* Hg1 Pt2 Se3 [P-3m1, no. 164]: optB88-vdW average DOS within approximately ±0.4 eV of the Fermi level 0.197 states/eV per atom